DFT results

pre-reaction complex of the gas-phase ligand exchange MoBr$_4$ + SiH$_2$I$_2$ → MoBr$_3$I + SiH$_2$BrI, triplet by ωB97X-D3(BJ) -> Si-Br distance (bond that the reaction forms) 3.48 Å, Si-Br Mayer bond order (bond that the reaction forms) 0.04
protolytic elimination of HBr from SiBr$_4$ + CH$_3$CH$_2$OH to form SiBr$_3$OCH$_2$CH$_3$ in the gas phase by ωB97X-D3(BJ) -> Si-Br distance (reacting bond in the first reactant) 2.18 Å, Si-Br Mayer bond order (reacting bond in the first reactant) 1.26, Hirshfeld charge on the Si in the first reactant 0.25 e, H-O distance (reacting bond in the second reactant) 0.96 Å, H-O Mayer bond order (reacting bond in the second reactant) 0.98
gas-phase ligand-exchange TS for NbBr$_5$ + SiH$_2$Cl$_2$ → NbHBr$_4$ + SiHBrCl$_2$, singlet path by ωB97X-D3(BJ) -> Si-Br distance (forming bond) 2.39 Å, Si-Br Mayer bond order (forming bond) 0.78